DFT results

Ca2Ru3O8 (C2/m) / DFT-PBEsol / magnetic moment per atom 0.11 μ_B/atom
LiOsF6 (R-3) / DFT-r2SCAN / magnetic moment per atom 0.38 μ_B/atom
SnPt6Co (P4/mmm, No. 123), (001) in-plane biaxial strain of +2% / DFT-HSE06 / magnetic moment per atom 0.53 μ_B/atom
Ni3RuSrO8 (R-3m, No. 166) / DFT-PBEsol / magnetic moment per atom 0.13 μ_B/atom
VBa2O3H (Immm, No. 71), at 6 GPa / TM / magnetic moment per atom 0.00 μ_B/atom
Pt2Fe5 (C2/m, No. 12), with the lattice vectors of Fe5Co2 / DFT (LDA) / magnetic moment per atom 1.59 μ_B/atom
Co7V (P-6m2, No. 187) / PBEsol+SOC (remark: doubtful) / magnetic moment per atom 0.92 μ_B/atom
TiAl2MnO6 (R3, No. 146), (0001) in-plane biaxial strain of -0.5% / AM05 (remark: not the ground state) / magnetic moment per atom 0.50 μ_B/atom